[r2SCAN+rVV10] fluorinated bixbyite Y2O3(111), with 3.1 F per nm², ligand transfer F* + Si(CH3)4 → CH3* + SiF(CH3)3, which hands CH3 to a top Y atom (originally bonded to 3 O and 3 F), 1.94 nm² cell: length of the new C-Y bond in the product = 2.66 Å